Simulation summary

FeHfZr (C2/m) was studied in r²SCAN, where its net magnetic moment equals 0.0 μB/atom.
Y2Fe14B (P42/mnm) was studied in r²SCAN, where its net magnetic moment equals 1.9 μB/atom. Experiment gives it a saturation moment per atom of 1.79 μB.
Within r²SCAN+U, BaO₆PuTi₂ (Pmmm) is found to have a net magnetic moment of 0.6 μB/atom.
LuO₆RhSr₂ (P2₁/c) was studied in r²SCAN, where its net magnetic moment equals 0.2 μB/atom.
Within r²SCAN, Ca3Mg2Ni13 (R-3m) is found to have a net magnetic moment of 0.3 μB/atom.
Cl₇In₂Mn₂Tl (C2/m) was studied in r²SCAN+U+rVV10, where its net magnetic moment equals 0.0 μB/atom.
Within r²SCAN+U, CrO₆Ta₂ (P1̄) is found to have a net magnetic moment of 0.0 μB/atom.
Within r²SCAN+U, TlNiPtO4 (Imma) is found to have a net magnetic moment of 0.2 μB/atom.
Within r²SCAN+U, CdF₆U (Fm3̄m) is found to have a net magnetic moment of 0.2 μB/atom.
Within r²SCAN+rVV10, C18H18N8NiO2 (P-1) is found to have a net magnetic moment of 0.0 μB/atom.
LiCaPuCl6 (P-31c) was studied in r²SCAN+rVV10, where its net magnetic moment equals 0.6 μB/atom.
Within r²SCAN, Sc2Co3In9 (Cmcm) is found to have a net magnetic moment of 0.0 μB/atom.